Simulation summary

crystal; case; theory; remark; result
gas-phase reaction Hf(CH3)2Cp2 + cyclo[NHSiH2NHSiH2] → Hf(NHSiH2NHSiH2CH3)(CH3)Cp2; "second reactant: a molecular model of a silazane ring of two Si; surface modeled: silicon nitride"; PBE0-D3(BJ)//ωB97X-D3(BJ); "not checked against measurements; a structure keeps a stray imaginary mode"; ΔH‡(298 K) relative to separated reactants on the singlet surface 44.0 kJ/mol
gas-phase reaction SiCl3OH → SiCl2O + HCl; -; r²SCAN+rVV10//ωB97M-V; "the same calculation in ωB97M-V missed its lab check on main-group barriers; the saddle lies below the separated products"; ΔH‡(298 K), single step 240.8 kJ/mol
homogeneous gas-phase conversion of Ir(acac)(CO)2 and SiH2Cl2 into IrH(CO)2 and SiHCl2OC(CH3)(CHC(CH3)(O)) by exchange of ligands; acac: acetylacetonate; PW6B95-D3(BJ)//ωB97X-D3(BJ); "not checked against measurements; the saddle lies below the separated products"; ΔH‡(298 K) relative to separated reactants on the singlet surface 86.9 kJ/mol
gas-phase reaction Zr(NMe2)3(NEtMe) → Zr(NHMe)(NMe2)3 + C2H4; -; ωB97M-V//PBE0-D3(BJ); not checked against measurements; "one-step activation enthalpy at 298 K 274.0 kJ/mol; Gibbs free energy of activation at 298 K and 1 bar (one step) 274 kJ/mol; Gibbs free energy of activation at 500 K and 1 bar (one step) 275 kJ/mol; Gibbs free energy of activation at 700 K and 1 bar (one step) 275 kJ/mol"
gas-phase reaction Al(CH3CH(CH3)O)I2 → Al(CH3)I2 + CH3CHO; -; PBE0-D3(BJ); "the same calculation in ωB97M-V missed its lab check on main-group barriers; the saddle lies below the separated products"; "ΔH‡(298 K), single step 140.3 kJ/mol; ΔS‡ at 298 K and 1 bar for one step -3 J/(mol K)"
gas-phase reaction Zr(NiPr2)4 → Zr(NHiPr)(NiPr2)3 + propene; -; ωB97M(2)//PBE0-D3(BJ); not checked against measurements; one-step activation enthalpy at 298 K 271.7 kJ/mol
the gas-phase abstraction Ru(CH2CHCHCH2)(PhEt) + H → Ru(cyclo[C(CHCH3)CHCHCHCHCH])(CH2CHCHCH2) + H2; PhEt: ethylbenzene; r²SCAN-D4//ωB97X-D3(BJ); the same calculation in ωB97M-V missed its lab check on activation energies; Δ‡H at 298 K (doublet PES, referenced to separated reactants) -11.5 kJ/mol
protonolysis reaction Ga(CH3)3(g) + HCOOH(g) → Ga(HCOO)(CH3)2(g) + CH4(g); -; r²SCAN-D4//ωB97X-D3(BJ); the same calculation in ωB97M-V missed its lab check on activation energies; ΔH‡(298 K) relative to separated reactants on the singlet surface -49.0 kJ/mol
gas-phase reaction Si(iBu)F3 → SiHF3 + Me2C=CH2; -; ωB97M(2)//PBE0-D3(BJ); not checked against measurements; one-step activation enthalpy at 298 K 306.8 kJ/mol
vapor-phase conversion of Co(CH2CHCH2)(CO)3 and SiH2Cl2 into CoCl(CO)3 and SiH2ClCH2CHCH2 by exchange of ligands; -; ωB97M-V//ωB97X-D3(BJ); "not checked against measurements; part of the path wasn't followed, so the barrier may be higher"; ΔH‡(298 K) relative to separated reactants on the singlet surface 122.0 kJ/mol
the gas-phase reaction WOF4 + NH3 → WOF3(NH2) + HF; -; ωB97M(2)//PBE0-D3(BJ); "not checked against measurements; the barrier from the reactants' complex may be much higher"; ΔH^‡ at 298 K for one step, referenced to isolated reactants 71.8 kJ/mol
gas-phase reaction MoCl5 + Si(NH2)(OSiH3)3 → Mo(NH2)Cl4 + SiCl(OSiH3)3; "second reactant: a molecular model of an amino group on oxide; surface modeled: silicon oxynitride"; PW6B95-D3(BJ)//ωB97X-D3(BJ); not checked against measurements; Δ‡H at 298 K (doublet PES, referenced to separated reactants) -1.1 kJ/mol
the gas-phase reaction InH2(NiPr2) → InH2(NHiPr) + propene; -; PBE0-D3(BJ); not checked against measurements; "one-step activation enthalpy at 298 K 253.4 kJ/mol; Δ‡S (one step, 298 K, 1 bar) 6 J/(mol K)"
gas-phase reaction P(OMe)3 → PH(OMe)2 + HCHO; -; ωB97M-V//PBE0-D3(BJ); not checked against measurements; "one-step activation enthalpy at 298 K 270.4 kJ/mol; Gibbs free energy of activation at 298 K and 1 bar (one step) 276 kJ/mol; Gibbs free energy of activation at 500 K and 1 bar (one step) 278 kJ/mol; Gibbs free energy of activation at 700 K and 1 bar (one step) 279 kJ/mol"
gas-phase reaction of TiCl4 with (CH3)2NNH2 to form Ti(CH3N(CH3)NH)Cl3 by proton transfer and HCl elimination; -; r²SCAN-D4//ωB97X-D3(BJ); the same calculation in ωB97M-V missed its lab check on activation energies; ΔH‡(298 K) relative to separated reactants on the singlet surface 1.6 kJ/mol
gas-phase reaction SnH3(NEt2) → SnH4 + EtN=CHMe; -; CCSD(T)//PBE0-D3(BJ); not checked against measurements; one-step activation enthalpy at 298 K 250.8 kJ/mol
the gas-phase reaction MoHCl3(PMe3)2 → MoCl2(PMe3)2 + HCl; -; ωB97M-V//PBE0-D3(BJ); "not checked against measurements; the products need a change of spin"; "one-step activation enthalpy at 298 K 171.9 kJ/mol; Gibbs free energy of activation at 298 K and 1 bar (one step) 169 kJ/mol; Gibbs free energy of activation at 500 K and 1 bar (one step) 167 kJ/mol; Gibbs free energy of activation at 700 K and 1 bar (one step) 167 kJ/mol"
protonolysis reaction SiHCl3(g) + (CH3)3CNH2(g) → SiCl3NHC(CH3)3(g) + H2(g); -; r²SCAN-D4//ωB97X-D3(BJ); the same calculation in ωB97M-V missed its lab check on activation energies; ΔH‡(298 K) relative to separated reactants on the singlet surface 124.7 kJ/mol
the gas-phase reaction PH2(NMe2) → PH3 + MeN=CH2; -; ωB97M-V//PBE0-D3(BJ); not checked against measurements; "one-step activation enthalpy at 298 K 331.0 kJ/mol; Gibbs free energy of activation at 298 K and 1 bar (one step) 332 kJ/mol; Gibbs free energy of activation at 500 K and 1 bar (one step) 333 kJ/mol; Gibbs free energy of activation at 700 K and 1 bar (one step) 334 kJ/mol"
gas-phase reaction SbH2(NEtMe) → SbH + HNEtMe; -; ωB97M(2)//PBE0-D3(BJ); "not checked against measurements; the products need a change of spin"; one-step activation enthalpy at 298 K 165.0 kJ/mol
gas-phase reaction Ru(dmbd)(CO)2 + Si(NH2)(OSiH3)3 → RuH(NHSi(OSiH3)3)(dmbd)(CO)2; "second reactant: a molecular model of an amino group on oxide; surface modeled: silicon oxynitride; dmbd: 2,3-dimethylbutadiene"; r²SCAN-D4//ωB97X-D3(BJ); not checked against measurements; ΔH‡(298 K) relative to separated reactants on the singlet surface 53.8 kJ/mol
gas-phase reaction SiH3(NiPr2) + HF → SiH2F(NiPr2) + H2; -; PBE0-D3(BJ); "not checked against measurements; the barrier from the reactants' complex may be much higher"; "ΔH^‡ at 298 K for one step, referenced to isolated reactants 94.3 kJ/mol; entropy change from separated reactants to the transition state of one step (298 K, 1 bar) -153 J/(mol K)"
gas-phase reaction Se(NMe2)2 + H2O → Se(NMe2)(OH) + HNMe2; -; ωB97M(2)//ωB97M-V; "not checked against measurements; the barrier from the reactants' complex may be much higher"; ΔH^‡ at 298 K for one step, referenced to isolated reactants 145.4 kJ/mol
the gas-phase reaction Ti(C5Me5)(OMe)3 + H2O → Ti(OH)(OMe)3 + C5Me5H; -; ωB97M(2)//PBE0-D3(BJ); "not checked against measurements; the barrier from the reactants' complex may be much higher"; ΔH^‡ at 298 K for one step, referenced to isolated reactants 120.0 kJ/mol
gas-phase reaction AlH2(CH3O) → AlH3 + HCHO; -; ωB97M(2)//PBE0-D3(BJ); "the same calculation in ωB97M-V missed its lab check on main-group barriers; the saddle lies below the separated products"; ΔH‡(298 K), single step 184.6 kJ/mol
gas-phase reaction Nb(NtBu)(NEt2)3 + H2O → Nb(NtBu)(NEt2)2(OH) + HNEt2; -; PBE0-D3(BJ); "not checked against measurements; the reactants first form a complex; the barrier from the reactants' complex may be much higher"; "ΔH^‡ at 298 K for one step, referenced to isolated reactants -8.6 kJ/mol; entropy change from separated reactants to the transition state of one step (298 K, 1 bar) -179 J/(mol K)"
vapor-phase conversion of RuCl2(CO)3 and Si2H6 into RuHCl(CO)3 and SiH3SiH2Cl by exchange of ligands; -; ωB97M-V//ωB97X-D3(BJ); not checked against measurements; ΔH‡(298 K) relative to separated reactants on the singlet surface -62.2 kJ/mol
gas-phase reaction HfCpCl3 + Si(OH)(OSiH3)3 → HfCp(OH)Cl2 + SiCl(OSiH3)3; "second reactant: a molecular model of a lone silanol; surface modeled: silica"; r²SCAN-D4//ωB97X-D3(BJ); "not checked against measurements; the saddle lies below the separated products; another of the model's groups binds in the highest saddle, which may lie too low"; ΔH‡(298 K) relative to separated reactants on the singlet surface 37.4 kJ/mol
protonolysis reaction Rh(CH2CHCH2)(CO)2(g) + N2H4(g) → Rh(NH2NH)(CO)2(g) + CH3CHCH2(g); -; CCSD(T)//ωB97X-D3(BJ); "the same calculation in ωB97M-V missed its lab check on activation energies; its basis overbinds saddles with such heavy atoms, so the barrier is probably too low"; ΔH‡(298 K) relative to separated reactants on the singlet surface 73.6 kJ/mol
the gas-phase reaction Al(EtCp)(CH3)2 → Al(CH3)3 + cyclo[C(CH2)CHCHCHCH]; -; r²SCAN-D4//PBE0-D3(BJ); "the same calculation in ωB97M-V missed its lab check on main-group barriers; a bond opens before this saddle, over an unknown barrier"; ΔH‡(298 K), single step 168.0 kJ/mol
gas-phase reaction TiCl3(O2CH) → TiHCl3 + CO2; -; r²SCAN-D4//PBE0-D3(BJ); not checked against measurements; one-step activation enthalpy at 298 K 146.5 kJ/mol
gas-phase reaction Mo(EtCp)2H2 + H2 → Mo(EtCp)H3 + EtCpH; -; PBE0-D3(BJ); "not checked against measurements; the saddle lies below the separated products; the products need a change of spin; oxidative addition wasn't searched"; "ΔH^‡ at 298 K for one step, referenced to isolated reactants 269.0 kJ/mol; entropy change from separated reactants to the transition state of one step (298 K, 1 bar) -108 J/(mol K)"